Computed values

HfO$_2$ (hafnium oxide), Hf primary knock-on atom (PKA), monoclinic baddeleyite structure, axes a < b < c, β = 99°, bonded to 7 O, 192-atom cell at 0 K, kicked along [0.39 -0.19 -1], 57° from pointing at a bonded neighbour, on a line that passes 1.2 Å from the O atom 3.5 Å ahead
functional: r2SCAN molecular dynamics
maximum PKA displacement at a recoil energy of 35.7 eV: 3.47 Å
maximum PKA displacement at a recoil energy of 39.1 eV: 3.65 Å
maximum PKA displacement at a recoil energy of 46.9 eV: 4.37 Å
maximum PKA displacement at a recoil energy of 51.4 eV: 5.70 Å